Task: estimate the r2SCAN+U result for SrBiCoRuO6 (Pc).
Answer: conduction-band effective mass at 18° from the normal to the (001) plane 2.3 m0, electron m* at 18° relative to the a axis 5.6 m0 and electron effective mass along [010] 7.4 m0